## anti-CdCl2-type Cs2O [R-3m], Ca on Cs's site
r2SCAN+rVV10 with HSE06 band edges results
zero-phonon line (ZPL) for hole capture at q = 0: 1.69 eV
reorganization energy for hole capture by the q = 0 defect: 0.49 eV
avg. phonon energy (h⁺ capture at q = 0): 27 meV
classical NMP hole-capture barrier (initial charge state 0): 0.74 eV
free-to-bound emission peak (radiative hole capture, initial q = 0): 1.20 eV
PL FWHM (300 K, hole capture, initial charge 0): 0.39 eV

## (31-2) Al8 W3 surface [C2/m], outermost layer Al8 W3, subsurface Al8 W3
DFT-r2SCAN results
specific surface energy: 1.85 J/m^2

## 3C-gallium(III) phosphide, Zn_{Ga}–Hᵢ complex
DFT-r2SCAN results
ε(0/−2) − Ev: 1.67 eV

## Au1 Ga1 S2 [Cc], V_{S} center, 4a site (0.26, 0.17, 0.77), most favorable growth conditions for the defect
r2SCAN with HSE06 band edges results
remark: further charges may be stable
E_form (EF at midgap): 1.44 eV

## Be1 Ge1 N2 [Pna2₁], Ge_{N} center, Wyckoff position 4a (0.09, 0.63, 0.39)
r2SCAN with HSE06 band edges results
remark: further charges may be stable
PL FWHM (300 K, hole capture, initial charge -1): 0.58 eV

## As1 In2 P1 [I-42d], Hᵢ center
r2SCAN+rVV10 with HSE06 band edges results
ε(+1/0) − Ev: 0.90 eV
Ec − ε(+1/0): 0.01 eV

## (001) Ga1 Mg1 Mo1 O4 surface [Imma], outermost layer Mg₂O₄, subsurface Ga, from the bulk band edges
DFT-HSE06 results
electron affinity: 2.65 eV

## Ga1 N1 O2 Zn2 [Cmc2₁], V_{O} center
DFT-HSE06 results
remark: further charges may be stable
ε(+2/0) − Ev: 1.44 eV
Ec − ε(+2/0): 1.20 eV

## samarium oxyfluoride [R-3m], Hᵢ center
r2SCAN with HSE06 band edges results
remark: 4f levels left out
ε(+1/−1) − Ev: 3.62 eV
Ec − ε(+1/−1): 2.62 eV

## palladium selenite [P2₁/m], F_{O} center, Wyckoff position 4f (0.3, 0.54, 0.29)
r2SCAN+rVV10 with HSE06 band edges results
number of unpaired spins in charge state +1: 0.00
number of unpaired spins in charge state 0: 1
number of unpaired spins in charge state -1: 0.00

## aragonite-type barium carbonate, S_{O} center, crystallographic site 4c, frac. coords. [0.09, 0.25, 0.6]
r2SCAN with HSE06 band edges results
remark: further charges may be stable
no-phonon line energy for electron trapping by the defect in charge state +1: 5.02 eV
structural relaxation energy after a defect of charge +1 captures an electron: 0.97 eV
mean energy of the phonons coupled to electron capture by a center of charge +1: 72 meV
lower-bound Huang-Rhys factor for capture of an electron by the defect with charge +1: 13.5
classical barrier for electron capture by multiphonon emission at a center of charge +1: 4.21 eV
peak photon energy emitted if electron capture by the +1 charge state is radiative: 4.05 eV

## Tl2TaCl6 [C2/m]
r2SCAN+rVV10 results
enthalpy of formation: -1.46 eV/atom

## Y3RuAl3Sn2 [P-62m], neutral Al vacancy, Al-rich
DFT-r2SCAN results
formation energy before geometry optimization: 2.41 eV
ΔM_net: 0.0 Bohr magnetons

## (110) pyrite-type platinum diantimonide surface, outermost layer a half-occupied layer of Sb, subsurface PtSb
DFT-r2SCAN results
displacement of surface antimony atoms away from the middle of the slab: -0.01 Å

## (101) Ga1 La1 Pt1 surface [Pnma], outermost layer LaPt, subsurface La
DFT-r2SCAN results
displacement of surface platinum atoms away from the middle of the slab: -0.49 Å
displacement of surface lanthanum atoms away from the middle of the slab: -0.14 Å

## (100) Ba2 O5 Y2 surface [C2/m], outermost layer O, subsurface Ba, from the bulk band edges
DFT-HSE06 results
VBM depth below vacuum: 4.14 eV

## diamond cubic silicon, S_{Si}–Cᵢ complex
DFT-HSE06 results
remark: S_Si–C_i can rearrange into a lower defect
pairing energy (positive if bound) for S_{Si} (q = +1) + Cᵢ (q = 0) -> (S_{Si}-Cᵢ) (q = +1): 2.00 eV

## zinc hexafluorotitanate [R-3], V_{Zn} center
r2SCAN with HSE06 band edges results
no-phonon line energy for electron trapping by the defect in charge state -1: 4.26 eV
structural relaxation energy after a defect of charge -1 captures an electron: 2.75 eV
mean energy of the phonons coupled to electron capture by a center of charge -1: 43 meV
lower-bound Huang-Rhys factor for capture of an electron by the defect with charge -1: 63.7
classical barrier for electron capture by multiphonon emission at a center of charge -1: 0.21 eV
peak photon energy emitted if electron capture by the -1 charge state is radiative: 1.51 eV

## KSc2F7 [Cmmm], interstitial Sc
r2SCAN with HSE06 band edges results
remark: further charges may be stable
ε(+3/+2) − Ev: 5.99 eV
Ec − ε(+3/+2): 2.35 eV
ε(+2/+1) − Ev: 7.42 eV
Ec − ε(+2/+1): 0.92 eV

## stannite CuZn₂GaSe₄, V_{Zn} center
r2SCAN with HSE06 band edges results
remark: further charges may be stable
number of unpaired spins in charge state -1: 1
number of unpaired spins in charge state -2: 0.00

## As4 Ba2 Sr1 [Fdd2], N_{As} center, 16b site (0.09, 0.33, 1.0)
r2SCAN+rVV10 with HSE06 band edges results
PL band width W(300 K) for electron capture by the +1 state: 0.31 eV

## Mg2 P4 Si1 Sn1 [I-4], V_{P} center, at the chemical potential limit most favorable to the defect
r2SCAN with HSE06 band edges results
E_form (EF at midgap): 2.33 eV

## (101) K2NiF4-type Ba₂RuO₄ surface, outermost layer a half-occupied layer of Ba, subsurface O
DFT-r2SCAN results
work function: 1.26 eV

## (001) Cu1 O4 V1 surface [Imma], outermost layer 2 O, subsurface V
r2SCAN+rVV10 results
specific surface energy: 0.33 J/m^2

## barium pyrovanadate [P-1]
DFT-r2SCAN results
enthalpy of formation: -3.05 eV/atom

## bismuth silicon oxide [I23], N_{O} center, 8c position, (x, y, z) = (0.2, 0.2, 0.2), growth chemical potentials minimizing the defect's E_form
r2SCAN with HSE06 band edges results
remark: further charges may be stable
E_form (EF at midgap): 2.68 eV

## MgSn2O3 [Pnma], (001) surface, ending in Sn over O
DFT-r2SCAN results
directionally averaged tensile surface stress: 1.2 N/m

## (110) eta-carbide-type Zr₄Pd₂O surface, outermost layer Zr₂Pd₀.₅ (out of Zr₂Pd), subsurface ZrO and, on the other side, outermost layer 0.5 Pd (out of Zr₂Pd), subsurface Zr₃Pd₂O
DFT-r2SCAN results
mean E_surf: 1.88 J/m^2
mean tensile surface stress averaged over in-plane directions: 2.5 N/m

## barium titanium oxide [C222₁], V_{Ti} center, crystallographic site 8c, frac. coords. [0.02, 0.33, 0.85]
DFT-HSE06 results
ε(−2/−4) − Ev: 1.23 eV
Ec − ε(−2/−4): 2.37 eV

## zeolite Li-A(BW) (LiAlSiO₄·H₂O), (100) face, outermost layer O, subsurface H2O, from the bulk band edges
DFT-HSE06 results
VBM depth below vacuum: 8.23 eV

## TiNb3N4 [Pm-3m], (221) surface, ending in half a plane of Nb2N2 over TiNbN2
DFT-r2SCAN results
mean E_surf: 2.24 J/m^2
mean tensile surface stress averaged over in-plane directions: 0.6 N/m

## vacancy-ordered double perovskite Rb2PdBr6 [Fm-3m], (111) surface, ending in RbBr3 over Pd
r2SCAN+rVV10 results
displacement of surface bromine atoms away from the middle of the slab: 0.01 Å
displacement of surface rubidium atoms away from the middle of the slab: -0.18 Å